compound; system; method; result
polar orthorhombic (Pca21) HfO2 with Si on 6.25% of the cation sites and Ce on 6.25% of the cation sites; stress-free, one quasi-random Hf28Si2Ce2O64 cell; r2SCAN+rVV10; "density 9.811 g/cm3; effective frequency of the polar phonons 285 cm⁻¹"
Pca2_1 Hf0.5Zr0.5O2:(La,Sc) with 3.12% La and 3.12% Sc on the cation sublattice and 1.56% charge-compensating V_O on the O sublattice; fully relaxed Hf15Zr15LaScO63 supercell, one special quasi-random structure; r2SCAN+rVV10; "density 8.056 g/cm3; effective frequency of the polar phonons 302 cm⁻¹"
solid Ga2(C4H7O3)2(Me)4 (C4H7O3 has SMILES COC(=O)C(C)[O-]); molecular solid crystallizing in P21/c, primitive cell containing 2 formula units; rev-vdW-DF2; "density 1.598 g/cm3; lattice parameter along the unique axis 8.171 Å; wavenumber of the lowest-lying optical phonon at the Brillouin zone center 25 cm⁻¹"
Sn-doped monoclinic Hf0.5Zr0.5O2 (P21/c) with 6.25% of cation sites substituted; in-plane lattice fixed to the polar phase's (001) plane at 0% biaxial strain, most stable orientation of this phase, one Hf15Zr15Sn2O64 special quasirandom structure; r2SCAN+rVV10; "density 8.004 g/cm3; effective frequency of the polar phonons 348 cm⁻¹"